Calculated properties

ordered Zn0.5Hg0.5Se0.5Te0.5 (space group P3m1); BEEF-vdW; E_form -0.29 eV/atom
Zr2Si (zirconium silicide) (space group P63/mmc); DFT-HSE06 (remark: doubtful: it includes the strain energy of another functional's geometry); E_form -0.66 eV/atom [expt.: Zr2Si (I4/mcm): formation enthalpy -210 kJ/mol (298 K)]